Computed values

r2SCAN ΔSCF on r2SCAN+rVV10 geometries gives a surface Ru atom (bonded to 9 Ru, and to S of the adsorbate; 1.2 Å below the adsorbate-free surface's top heavy atom) beside intact adsorbed thiophene on 0.25 ML O(hcp)/Ru(0001)-(2×2) (adsorbate coverage of 0.99 per nm²) (remark: its lab check passed, but had no case like this; partly dissociated, with a bond stretched by over 18%; a bond of the surface opens) a Ru 3d5/2 core-level binding energy (CLBE, Fermi-level reference, aligned to one measured peak) of 279.86 eV, a ruthenium 3d5/2 core-electron binding energy shift (ΔCEBE) from the same level in the substrate of -0.14 eV, an initial-state contribution to the substrate-referenced ruthenium 3d5/2 binding-energy shift of -0.19 eV and a screening component of the substrate-referenced ruthenium 3d5/2 binding-energy shift of 0.05 eV.